DFT results

With r2SCAN+rVV10, we obtain for a shorted capacitor of tetragonal (P4mm) PbZr0.5Ti0.5O3 (001) between VN(001) electrodes (17 cation planes thick, ending in (Zr,Ti)O2, ordered alloy, rock-salt VN strained to fit the film, abrupt single-domain model) (remark: not checked against measurements) an out-of-plane strain in the film's middle (relative to the bulk at the same in-plane lattice) of -0.4 % and a mean out-of-plane polar cation-anion offset in the bulk of 0.42 Å.
Calculations on Sc-doped antipolar orthorhombic Pbca HfO2 with 6.25% Sc on the cation sites and 1.56% charge-compensating O vacancies on the O sites (Hf30Sc2O63 SQS supercell, one configuration, matched to the polar phase's (111) plane at -2% biaxial strain, own lowest-energy orientation) with PBEsol (remark: not checked against measurements) yield a computed band gap (counting any defect levels) of 3.65 eV.
With HSE06 at r2SCAN's lattice, we obtain for C on As's site next to Te on As's site in CuAu-I ordered InGaAs2 in P-4m2 (In and Ga in alternate (001) planes (the real alloy is mostly random), charge 0, Cs symmetry) a mean distance from C to 2 Ga neighbours (for the defect's C, 64-site cell, one k-point) of 2.027 Å.
With PBEsol on HSE06 geometries, we obtain for a vacancy–Mn defect pair (V_{N}–Mn_{Ga}) in wurtzite gallium(III) nitride (charge 0, spin 5/2, about Cs symmetry, nucleus: Ga with 4 N at 1.91 to 1.96 Å, 3.19 Å from the atom with the most spin, mean of 2 alike) (remark: the isotropic part lacks core polarization) an isotropic ⁶⁹Ga hyperfine coupling a of 11.0 MHz and an axial ⁶⁹Ga hyperfine coupling b (A∥ = a + 2b) of 0.80 MHz.
With r²SCAN, we obtain for an O vacancy holding one H (charge -1; with two electrons trapped on metals) in amorphous oxide of In and Zn in the atomic ratio 1:1 (remark: not checked against measurements; a learned potential made the glass; without the cell's charged background, about 0.2 eV higher per unit of positive charge; with the core hole its sign may differ; most sites may ionize in a larger cell; some sites aren't minima in HSE06; most sites are probably less stable than at charge +1) an initial-state O 1s binding-energy shift (averaged over the O within 4 Å of the defect, relative to the same atoms without it, mean over 18 sites) of -0.04 eV, an initial-state O 1s binding-energy shift (averaged over the O within 4 Å of the defect, relative to the same atoms without it, lowest of 18 sites) of -0.17 eV and an initial-state O 1s binding-energy shift (averaged over the O within 4 Å of the defect, relative to the same atoms without it, highest of 18 sites) of 0.10 eV.
Calculations on N diffusion along the Σ7 (0001) twist grain boundary in hcp Ru with RPBE (remark: the same calculation in r2SCAN missed its lab check) yield a migration barrier of the interstitial N (along [3-1-20]) of 1.49 eV and a migration barrier of the interstitial N (along [-15-40]) of 1.49 eV.
Calculations on Si2H6* dissociation to 2 SiH3* on Rh(211) pre-covered with 5.6 Cl atoms/nm² (simulation cell of 1.07 nm² in the surface plane) with harmonic transition-state theory on optB88-vdW//rev-vdW-DF2 (remark: the same calculation in rev-vdW-DF2 missed its lab check on clean surfaces' barriers; an adsorbed state may be short-lived; only a state on top of the layer, and a chemisorbed one may have been missed; it may split as it lands; the path may rise further; only an estimate, as no saddle converged) yield a log10 of the forward rate constant in s⁻¹ (200 °C) of 11.1, a log10 of the forward rate constant in s⁻¹ (300 °C) of 11.1 and a log10 of the forward rate constant in s⁻¹ (400 °C) of 11.0.
Calculations on the reaction AlH(CH3)2* → AlH(CH3)* + CH3* on Al-terminated RuAl(100) precovered with 11.2 CO per nm² (simulation cell of 1.07 nm² in the surface plane) with r2SCAN+rVV10//rev-vdW-DF2 (remark: the same calculation in rev-vdW-DF2 missed its lab check on clean surfaces' barriers; the layer rearranges into a higher form than its reference, and a lower one may exist; the barrier may be too low, as DFT didn't follow the whole path) yield an energy of the transition state relative to the gas-phase reactant of 1.30 eV.
Calculations on a vacancy–Ga defect pair (V_{O}–Ga_{Al}) in α-aluminium oxide in R-3c (total magnetic moment 1 μB for q = +1 and 0 μB for q = 0) with r²SCAN (remark: one charge is never the lowest (negative U); such values missed their lab check) yield an emission width at 0 K (electron capture at charge +1) of 0.64 eV.
With optB86b-vdW on r2SCAN geometries, we obtain for dissolved Ti in HfC in Fm-3m (rich limits set by the pure elements or spontaneous vacancies, ignoring other compounds) (remark: the same calculation in r2SCAN missed its lab check; this route is in doubt) an equilibrium activation energy of diffusion by Hf vacancies, from its most stable site (Hf-rich) of 13.40 eV and an equilibrium activation energy of diffusion by Hf vacancies, from its most stable site (C-rich) of 11.99 eV.
With PBE0-D3(BJ)//ωB97X-D3(BJ), we obtain for the gas-phase ligand exchange Nb((CH3)3CN)(N(CH3)2)3 + Si2H6 → NbH((CH3)3CN)(N(CH3)2)2 + CH3N(CH3)SiH2SiH3 (remark: not checked against measurements) a reaction enthalpy at 298 K of 48.9 kJ/mol.
With TASK on r2SCAN geometries, we obtain for 3C-SiC:Tl (F-43m, [Tl] = 3.0×10²¹ cm⁻³, 6.25% of C sites) (regularly spaced neutral dopants, constrained to the pristine r2SCAN cell, no SO coupling) (remark: not checked against measurements; the valence band edge is ill-defined) a computed mean energy of the second-lowest majority-spin impurity band in the gap (above the valence band edge) of 1.72 eV, a computed bottom of the second-lowest majority-spin impurity band in the gap (above the valence band edge) of 1.26 eV, a computed top of the second-lowest majority-spin impurity band in the gap (above the valence band edge) of 2.19 eV, a filling of the second-lowest majority-spin impurity band in the gap of 78 %, a share on Tl of the second-lowest majority-spin impurity band in the gap of 32 % and a share on Tl's neighbors of the second-lowest majority-spin impurity band in the gap of 24 %.
With rev-vdW-DF2, we obtain for the reaction Al(C2H5)3* → Al(C2H5)2* + C2H5* on Al/Rh-terminated RhAl(110) precovered with 4.0 C2H5 per nm² (1.01 nm² cell) (remark: this method missed its lab check on clean surfaces' barriers; it may split as it lands; the barrier may be too high, as the path starts above the reactants' lowest state; the layer rearranges into a higher form than its reference, and a lower one may exist; the saddle is mainly another motion than the bond's breaking) an activation barrier from the adsorbed reactant of 0.74 eV.
Calculations on silicon dioxide (SiO2) in P41212 (α-cristobalite structure, tension along [110] under uniaxial stress) with r²SCAN yield a transverse strain (along [001], at 1% tensile strain) of 0.2 %, a transverse strain (along [001], at 2.5% tensile strain) of 0.5 % and a transverse strain (along [001], at 5% tensile strain) of 1.1 %.
With harmonic transition-state theory on rev-vdW-DF2, we obtain for the reaction HI* → H* + I* on Al/Sc-terminated Al3Sc(111) precovered with 6.0 I per nm² (1.16 nm² cell) (remark: this method missed its lab check on clean surfaces' barriers) a log10 of the forward rate constant in s⁻¹ (200 °C) of 11.7, a log10 of the forward rate constant in s⁻¹ (300 °C) of 11.9, a log10 of the forward rate constant in s⁻¹ (400 °C) of 12.0, a log10 of the backward rate constant in s⁻¹ (300 °C, per site at unit coverages) of 2.3 and a log10 of the reaction probability per collision from the gas (300 °C, if the layer doesn't block it) of -0.9.
Calculations on the transition state for conversion of W(CH3O)2F4 and CH3OH into W(CH3O)3F3 and HF by homogeneous vapor-phase protonolysis (singlet PES) with ωB97X-D3(BJ) yield a W-F distance (breaking bond) of 2.43 Å, a W-F Mayer bond order (breaking bond) of 0.32, a H-O distance (breaking bond) of 1.26 Å, a H-O Mayer bond order (breaking bond) of 0.38, a W-O distance (forming bond) of 2.06 Å and a W-O Mayer bond order (forming bond) of 0.74.
With RPBE on r2SCAN geometries, we obtain for a Nb atom occupying a Pt lattice site (Nb_{Pt}) in platinum dialuminide (PtAl2) in Fm-3m (chemical-potential range limited by precipitation of the pure elements or by vacancies forming spontaneously, without other compounds as competing phases) (remark: not checked against measurements) a solution energy (Pt-rich, Nb from bulk Nb) of 4.51 eV and a solution energy (Al-rich, Nb from bulk Nb) of 1.88 eV.
With HISS, we obtain for a Si–Al defect pair (Si_{N}–Al_{Si}) in β-trisilicon tetranitride in P63/m (3-fold Si-coordinated N site, mean distance 1.74 Å, total magnetic moment 0 μB for q = 0 and 1 μB for q = -1, metastable configuration for q = 0) (remark: a lower electronic state was found; one charge is never the lowest (negative U); the pair isn't bound at some charges; other motions may carry the capture; one vibration describes it poorly; such barriers missed their lab check, and real ones can be far lower) a Marcus capture barrier (hole capture at charge -1) of 0.78 eV.
With RPBE on r2SCAN geometries, we obtain for interstitial Mn diffusion in niobium diboride (NbB2) in P6/mmm (remark: not checked against measurements) a migration barrier (along [100]) of 1.72 eV, a migration barrier (within the (001) plane) of 1.74 eV, a migration barrier (in all three dimensions) of 2.54 eV, a solution energy at the highest saddle (against bulk Mn) of 7.28 eV, an energy of the true interstitial above the lowest form, where it takes a host atom's site of 1.57 eV and a migration barrier as a true interstitial, never resting on a host atom's site of 0.17 eV.
With r2SCAN + transition-state theory with a kT/h prefactor, we obtain for a Ge dangling bond back-bonded to three Ge atoms near the Al2O3/Ge(001) interface (0.7 Å into the Ge from interface 1, the upper (001) face of Ge against Al2O3, total charge 0, reaction: Ge-H + H′2 → Ge-H′ + HH′) (remark: one path at one site in one model; an end point may not be fully relaxed; more than one step, with one saddle converged; HSE06 and r2SCAN have different tops; not checked against measurements) a log10 of the zero-point-corrected reverse rate per second (at 125 °C) of 2.4 and a log10 of the zero-point-corrected reverse rate per second (at 400 °C) of 6.9.
With LAK on r2SCAN geometries, we obtain for a Ga atom (bonded to 4 O; 2.43 Å from the defect) at interstitial H (charge +1; as a hydroxyl; nearest metals Ga at 2.4 Å, Ga at 2.5 Å, Ga at 2.5 Å, Ga at 2.6 Å and In at 3.2 Å) in amorphous In-Ga oxide (In:Ga = 1:1) (remark: such values missed their lab check; a learned potential made the glass) a quadrupole coupling C_Q of ⁷¹Ga of 27.8 MHz.
With r²SCAN, we obtain for interstitial Cu at the Σ5 (210)[001] symmetric tilt grain boundary in rock-salt TiN (one solute atom per 0.80 nm²) (remark: not checked against measurements) a segregation energy from an interstitial site in bulk TiN (negative if bound) (most stable site) of -6.92 eV.
Calculations on an F atom (bonded to W; F-W 1.87 Å) of intact adsorbed WF6 on bare Al(111) (coverage 0.91 per nm²) with PBEsol ΔSCF on r2SCAN+rVV10 geometries (remark: its lab check passed, but had no case like this; partly dissociated, with a bond stretched by over 18%; at best metastable, as a reacted form is lower) yield a core-level F 1s binding energy (from the Fermi level, calibrated to one measured line) of 684.23 eV.
With r2SCAN with half a core hole, we obtain for an O atom (of a hydroxyl; neighbours Ga at 1.85 Å (which has 4 O), In at 2.11 Å (5 O); H at 1.020 Å; 1.02 Å from the defect) at interstitial H (charge +1; as a hydroxyl; nearest metals In at 2.4 Å, Ga at 2.5 Å, Ga at 2.6 Å, Ga at 2.8 Å and Ga at 3.0 Å) in amorphous InGaZnO_x (In/Ga/Zn molar ratio 1/4/1) (remark: such values missed their lab check; a learned potential made the glass) a shift of the onset of the O K-edge absorption (relative to the same atom without the defect) of 2.22 eV and a shift of the centroid of the O K-edge absorption (relative to the same atom without the defect) of 1.99 eV.
With LDA, we obtain for ZrO2 (polar orthorhombic, No. 29) doped with Mg and Nb on 6.25% and 12.5% of the cation sites respectively (unstressed, one Zr26Nb4Mg2O64 SQS, uniform polarization inversion, polar → tetragonal → reversed polar) (remark: the same calculation in r2SCAN+rVV10 missed its lab check; real films switch at far lower fields) an intrinsic coercive field from the path's steepest slope (forward) of 7.7 MV/cm and an intrinsic coercive field from the path's steepest slope (backward) of 10.6 MV/cm.
Calculations on interstitial H in ZrSiO4 in I41/amd (net spin 0 μB at charge +1 and 1 μB at charge 0) with HISS (remark: one charge is never the lowest (negative U)) yield a mass-weighted displacement ΔQ between the charge states (+1/0) of 1.41 amu^½ Å and a largest displacement of an atom between the charge states (+1/0) of 0.10 Å.
Calculations on interstitial Ar diffusion in titanium trialuminide (TiAl3) in I4/mmm (stable site: Ar in place of Al, Al pushed out, fastest path inside the (001) plane, 1 bar partial pressure of Ar, dilute, no compound forming) with r2SCAN + harmonic transition-state theory (remark: not checked against measurements; the lowest interstitial has a host atom off its site, which may take a high barrier to reach; in the undisturbed crystal it would dissolve less, bind to vacancies much more strongly and perhaps move faster; one saddle of the network is mostly a move of host atoms, with an assumed prefactor; reaching this path from the most stable site may cost more) yield a log10 of the permeability in atoms/(m s) (100 °C) of -116.9, a log10 of the permeability in atoms/(m s) (400 °C) of -57.8 and a log10 of the permeability in atoms/(m s) (800 °C) of -30.3.
With rev-vdW-DF2, we obtain for the reaction NiCp(NO)* → Ni(NO)* + (Cp)* on Al/Ni-terminated NiAl(110) precovered with 22.4 Ni per nm² (simulation cell of 0.94 nm² in the surface plane) (remark: this method missed its lab check on clean surfaces' barriers; the surface itself rearranges; the layer rearranges into a higher form than its reference, and a lower one may exist; an adsorbed state may be short-lived; only an estimate, as no saddle converged) an activation barrier from the adsorbed reactant of 0.40 eV.
Calculations on a Sc–C defect pair (Sc_{Hf}–C_{O}) in hafnium dioxide (HfO2) in Pca21 (charge 0, spin 1/2, on the O site with 3 Hf at a mean 2.10 Å, about C1 symmetry, nucleus: Hf with 6 O at 2.08 to 2.31 Å and 1 C at 2.35 Å, 2.35 Å from the atom with the most spin) with HSE06 (remark: this charge is never the stable one; the electron may be partly the host's own; the isotropic part lacks core polarization) yield an isotropic ¹⁷⁷Hf hyperfine coupling a of 98.4 MHz and an axial ¹⁷⁷Hf hyperfine coupling b (A∥ = a + 2b) of 7.47 MHz.
With HSE06 on r2SCAN geometries, we obtain for an O atom (bonded to 1 In, 2 Ga and 1 Zn; 3.98 Å from the defect) at interstitial H (charge -1; as a hydroxyl; nearest metals Ga at 2.4 Å, Zn at 2.5 Å, In at 2.6 Å, Zn at 2.8 Å and Zn at 2.8 Å) in amorphous InGaZnO_x (In/Ga/Zn molar ratio 1/3/2) (remark: such values missed their lab check; a learned potential made the glass; metals trap two of the electrons, and in HSE06 such forms are almost never as stable as charge +1) a quadrupole coupling C_Q of ¹⁷O of -1.21 MHz.
Calculations on the band of the symmetric Mo-F stretch of F bonded to Ir and Mo (mixed with the Ir-Mo stretch of Mo bonded to five F and Ir; skeletal bend at Mo bonded to five F and Ir; the lower in wavenumber of 2 such; one mode per cell) at the reacting site after the step MoF6 → MoF5* + F* on clean Ir(111) (lateral cell size 1.0 nm²) with rev-vdW-DF2 (remark: not checked against measurements; the product may have lower forms) yield an infrared intensity (per cell, field normal to the surface) of 9.7 km/mol.
With r²SCAN, we obtain for Sr-doped antipolar orthorhombic Pbca Hf0.25Zr0.75O2 with 3.12% Sr on the cation sites and 1.56% charge-compensating O vacancies on the O sites (cell and ions relaxed to zero stress, single Zr24Hf7SrO63 SQS cell) (remark: not checked against measurements) an energy relative to the polar Pca21 phase of -11.5 meV per formula unit.